We ran r2SCAN on the manganese tungsten boride MnWB (P4/mbm) and found that its N(E) within ~0.4 eV of EF is 0.566 states/eV per atom and its spin polarization near EF is 18.80 %.

When Ca2CoWO6 (Fm-3m) is calculated with PET-OMat-S (machine-learned potential), the polycrystalline longitudinal elastic wave velocity vl is 6.458 km/s, the isotropic aggregate VS is 3.386 km/s and the elastic-constant Debye temperature TD is 487.5 K.

We ran CHGNet 0.3.0 (machine-learned potential) on GeSiTi (Amm2) ((010)-plane biaxial strain: +0.75%) and found that its volume is 15 Å³ per atom.

We ran r2SCAN+rVV10 on BiFeO3 (P4mm) and found that its formation enthalpy is -1.6 eV per atom.

When GeO4Ti (P-4m2) is calculated with r2SCAN, the volume is 10 Å³ per atom.

We ran rev-vdW-DF2 on Te2Se (P63mc) (started as P63mc) and found that its formation enthalpy is 0.0 eV per atom.

When C9H4ClN3S2 (P21/c) is calculated with r2SCAN+D3(BJ), the average electron effective mass is 5.26 m0.

When VPtS3Se (P3m1) (spins ferromagnetic) is calculated with M06-SX, the magnetic moment per atom is 0.2 Bohr magnetons per atom.

When the cesium cadmium cobalt hydride CsCdCoH6 (P312) (under 3 GPa) is calculated with HSE06, the unit-cell parameter a is 4.689 angstrom, the unit-cell edge length c is 6.055 angstrom, the density is 4.470 g/cm^3, the mean distance to the closest neighbouring atom is 1.717 angstrom, the smallest first-neighbour distance of hydrogen is 1.529 angstrom and the longest H–neighbour distance in the first coordination sphere is 1.529 angstrom.

We ran PBEsol on Ge4HfNb4Ti2Zr (Amm2) (under 4 GPa) and found that its volume is 17 Å³ per atom.

We ran PET-OMAD-S (machine-learned potential) on AsHg2Na2P (P-4m2) and found that its Voigt–Reuss–Hill shear modulus is 21.15 GPa, its modulus of elasticity (Hill average) is 54.77 GPa, its elastic constant C11 is 72.27 GPa, its elastic constant C12 is 32.44 GPa, its elastic constant C13 is 28.46 GPa and its elastic constant C33 is 76.72 GPa.

When In4Al2P5As (P3m1) (+1.6% biaxial strain in the (0001) plane) is calculated with HSEsol, the calculated lowest direct band-gap energy E_dir is 1.438 eV.

When V2Pt3Zn (P4/mmm) is calculated with rev-vdW-DF2, the N(E) within ~0.2 eV of EF is 0.618 states/eV per atom.

When cinnabar-type HgSe (+2.4% shear, axes [11-20] and [1-100]) is calculated with evGW@r2SCAN, the calculated lowest direct band-gap energy E_dir is 1.739 eV and the optical transition energy (median) is 4.516 eV. In the lab, unstrained HgSe (F-43m) shows a band gap of 0.0 eV (zero-gap material).

When Tl-2212 (Ba2CaCu2O8Tl2) (under 12 GPa) is calculated with PBEsol+DMFT, the largest paramagnetic-state d-shell local moment at long times is 0.105 μB, the largest unscreened (instantaneous) d-shell local moment is 0.715 μB and the effective mass enhancement is 1.339.

When MgCu4P2 (R-3m) (+2% uniaxial strain along [11-20]) is calculated with HSE06, the N(E) within ~0.2 eV of EF is 0.084 states/eV per atom.